Simulation summary

According to r²SCAN, NH4AlGeO4 in I-4 has a mass per unit volume of 2.60 g/cm^3, a ΔE vs. competing phases of 14 meV atom⁻¹ and an E_coh per atom of 4.51 eV per atom.
According to r²SCAN, a (201)-oriented surface of monoclinic Zr4S5 in C2/m, #12 has a surface formation energy of 0.6 J/m^2.
According to Boltzmann equation in PET-MAD, on a structure that the potential relaxed and DFT didn't, trigonal BaTiWCo2SiAs2 in P3m1, #156 (temperature: 300) has an average phonon thermal conductivity at 300 K from Boltzmann transport with an ML potential of 6.75 W/m·K, a lattice thermal conductivity along the most conductive direction at 300 K from the Boltzmann transport equation with a machine-learned potential of 8.41 W/m·K, a LTC in the most thermally resistive direction at 300 K from the phonon Boltzmann equation with MLIP force constants of 3.42 W/m·K, a max/min LTC anisotropy at 300 K (MLIP-BTE) of 2.46, an isotropic average of κ_l at 300 K in the absence of isotopic disorder (MLFF-based Boltzmann transport calculation) of 6.80 W/m·K and a MLIP-BTE average phonon linewidth normalized by frequency at 300 K of 0.74 %.
According to r2SCAN+rVV10, rhombohedral LaIr4Sn3Sb9 in R3, #146 has a B_0 of 111 GPa.
At the r²SCAN level, orthorhombic RuBe3 in Pmmn, #59 shows a B_0 of 184 GPa.
According to r2SCAN, Reuss's bound at 300 K, Si6BAs in R3m has a bulk modulus (Reuss bound) at 300 K calculated with r²SCAN of 99.1 GPa.
At the r²SCAN level, orthorhombic Zn2Ge5N8 in Cmc21, #36 shows a net spin moment of 0.0 Bohr magnetons per atom.
At the r²SCAN level, hexagonal Sc3Re2Ge3 in P63/mcm, #193 shows a B_0 of 153 GPa.
At the r2SCAN+rVV10 level, trigonal Zn5Te4Se in P3m1, #156 shows a formation energy per atom of -0.6 eV per atom.
According to r2SCAN+D4, hexagonal WO2 in P63/mmc, #194 (temperature: 300) has a r2SCAN BTE lattice thermal conductivity along c at 300 K of 2.68 W/m·K and an isotope effect P = κ_pure/κ_nat − 1 on the lattice thermal conductivity at 300 K in vdW-corrected r2SCAN of 6.6 %.
At the r²SCAN level, tetragonal TiFe4Co4ZnGa2 in I-4m2, #119 shows a mass per unit volume of 8.21 g/cm^3, a ΔE vs. competing phases of 144 meV atom⁻¹, an E_coh per atom of 4.26 eV per atom and a density of states at the Fermi energy of 0.71 per eV per atom.
At the r2SCAN, from the Fermi surface level, orthorhombic Sc2SbSe in Pmmn, #59 shows an average Drude plasma frequency of 3.30 eV.